DFT results

formula, symmetry, case, functional, result
pyrite-type GeN2, Pa-3, -0.5% biaxial strain in the (001) plane, PBEsol, effective mass of electrons 0.51 m_0
TiMg2SiN4, Pmn2_1, +1.5% biaxial strain in the (001) plane, HSE06, longest Mg–X distance (X = first-shell neighbor) 2.134 Å; lattice strain Δd/d_0 of the (001) planes -1.650 %
beta-vanadium pentoxide, -, +1% biaxial strain in the (001) plane, r2SCAN+D3(BJ), longest V–X distance (X = first-shell neighbor) 1.874 Å; lattice strain Δd/d_0 of the (001) planes -1.126 %
FeLaKCl6, P312, -, SevenNet-l3i5 (machine-learned potential), elastic stiffness c44 5.64 GPa; ν (Hill average) 0.353; v_L (polycrystal) 2.817 km s⁻¹; transverse sound velocity v_t of the polycrystalline aggregate 1.341 km s⁻¹; elastic-constant Debye temperature T_D 142.3 K
Zn2Pd8Sb, C2/m, -, PET-OMat-S (machine-learned potential), ΔE_f -0.39 eV per atom
B4P3Bi, I-42m, -, PET-OMAD-S (machine-learned potential), bulk modulus B_0 140 GPa
In2CaSiO6, Cc, at 8 GPa, PET-OMat-S (machine-learned potential), V/N 12.5 A^3/atom
BaPtO3, P63/mmc, -, HSE06, calculated bandgap energy 3.56 eV